Calculated properties

TASK run on Al2Se3 (space group I41md) finished: theoretical bandgap energy = 4.10 eV; vs lab value: Al2Se3 (wurtzite, P63mc): band gap = 3.1 eV (298 K)
SevenNet-l3i5 (machine-learned potential) run on AlHf2NbO8 (space group I-4m2) finished: ΔHf = -2.99 eV/atom